Computed values

Task: estimate the DFT (PBEsol) result for SnPb2CGe2 (I-4m2).
Answer: lowest optical phonon frequency at Γ (imaginary shown as negative) 33.85 cm⁻¹

Task: estimate the DFT (r2SCAN) result for Cl1 Cs1 F2 (R-3m, rhombohedral).
Answer: lowest optical phonon frequency at Γ (imaginary shown as negative) 48.00 cm⁻¹, mean clamped-ion dielectric constant 2.044, static refractive index n(0) averaged over directions 1.430 and birefringence Δn (n_e − n_o) 0.199

Task: estimate the DFT-LDA result for Cu1 Mg4 Pt1 (I422, tetragonal).
Answer: lowest optical phonon frequency at Γ (imaginary shown as negative) 136.3 cm⁻¹

Task: estimate the PET-OMAD-S+D3(BJ) (machine-learned potential) result for Bi1 S1 Sb1 Te2 (Cm, monoclinic) (uniaxial strain ε = -1% along [010]).
Answer: lowest optical phonon frequency at Γ (imaginary shown as negative) 33.84 cm⁻¹

Q: What does PET-OMat-S (machine-learned potential) give for Ga1 In3 S3 Se1 (Pm, monoclinic) (-3% (001) biaxial strain, out-of-plane dimension fixed)?
A: The lowest optical phonon frequency at Γ (imaginary shown as negative) is 37.65 cm⁻¹.

Q: What does DFT (PBEsol) give for Au1 La2 Ni2 (Immm, orthorhombic)?
A: The lowest optical phonon frequency at Γ (imaginary shown as negative) is 84.73 cm⁻¹.

Task: estimate the DFT (PBEsol) result for In1 Ir2 Pb1 (P4/mmm, tetragonal) (cell parameters taken from Ir2InGa).
Answer: lowest optical phonon frequency at Γ (imaginary shown as negative) 102.1 cm⁻¹

Task: estimate the DFT (PBEsol) result for Cd1 Ga1 Sb1 Te1 (R3m, rhombohedral) ((0001)-plane biaxial strain: +1.5%).
Answer: lowest optical phonon frequency at Γ (imaginary shown as negative) 33.86 cm⁻¹

Task: estimate the hybrid DFT (HSE06) result for Al2 As3 In3 P2 (R3m, rhombohedral).
Answer: lowest optical phonon frequency at Γ (imaginary shown as negative) 38.58 cm⁻¹

Task: estimate the DFT (r2SCAN) result for Al2 N1 P1 (P3m1, trigonal).
Answer: lowest optical phonon frequency at Γ (imaginary shown as negative) 71.67 cm⁻¹

Q: What does DFT (r2SCAN) give for As2 Ca1 La1 Pd2 (P-3m1, trigonal) (uniaxial strain ε = +1.2% along [11-20])?
A: The lowest optical phonon frequency at Γ (imaginary shown as negative) is 68.53 cm⁻¹.

Q: What does DFT (PBEsol) give for ordered InSb0.5As0.5 (P3m1, trigonal)?
A: The lowest optical phonon frequency at Γ (imaginary shown as negative) is 31.86 cm⁻¹, the direction-averaged lattice contribution to the thermal conductivity at room temperature is 8.864 W/mK, the κ_L perpendicular to c at room temperature is 9.119 W/mK, the lattice thermal conductivity in the c direction at room temperature is 8.352 W/mK and the isotropic average of the lattice thermal conductivity tensor at room temperature in the absence of isotopic disorder is 8.889 W/mK.

Q: What does DFT (r2SCAN) give for wurtzite AlAs (P63mc)?
A: The lowest optical phonon frequency at Γ (imaginary shown as negative) is 76.62 cm⁻¹, the direction-averaged lattice contribution to the thermal conductivity at room temperature is 91.46 W/mK, the κ_L perpendicular to c at room temperature is 91.58 W/mK, the lattice thermal conductivity in the c direction at room temperature is 91.22 W/mK and the isotropic average of the lattice thermal conductivity tensor at room temperature in the absence of isotopic disorder is 91.46 W/mK.
Measurements on AlAs (F-43m) find a thermal conductivity of 0.91 W/(cm K). Measurements on AlAs (zincblende, F-43m) find a thermal conductivity of 91 W/(m K) (298 K) and a thermal conductivity of 0.91 W/(cm K), or 91 W/(m K) (300 K).

Task: estimate the DFT (PBEsol) result for Be1 S4 Zn3 (P-4m2, tetragonal).
Answer: lowest optical phonon frequency at Γ (imaginary shown as negative) 80.58 cm⁻¹, mean clamped-ion dielectric constant 5.918, static refractive index n(0) averaged over directions 2.433 and birefringence Δn (n_e − n_o) 0.015

Q: What does DFT (PBEsol) give for ZnYAl4 (P-3m1)?
A: The lowest optical phonon frequency at Γ (imaginary shown as negative) is -30.62 cm⁻¹.

Task: estimate the DFT (PBEsol) result for Al1 Hf2 Ti1 (P4/mmm, tetragonal).
Answer: lowest optical phonon frequency at Γ (imaginary shown as negative) 89.32 cm⁻¹